DFT results

PET-MAD-S 1.6 (machine-learned potential) run on GaAlPAs (space group Pmm2), -1% biaxial strain in the (001) plane finished: strain energy per atom = 1.619 meV per atom, direction-averaged in-plane stress σ_ip (positive for tension) = -1.196 GPa
HSE12 run on Mn₃Sn₂ (space group Pnma), -2.25% biaxial strain in the (001) plane, other dimensions held (remark: doubtful) finished: strain energy per atom = 10.24 meV per atom, direction-averaged in-plane stress σ_ip (positive for tension) = -3.533 GPa
N12 run on CuHg₂InS₄ (space group Cm), -2.4% biaxial strain in the (100) plane finished: strain energy per atom = 9.409 meV per atom, direction-averaged in-plane stress σ_ip (positive for tension) = -2.530 GPa
GGA-PBEsol run on BaCo2Si (space group P63/mmc), -1.2% biaxial strain in the (0001) plane finished: strain energy per atom = 4.368 meV per atom, direction-averaged in-plane stress σ_ip (positive for tension) = -3.186 GPa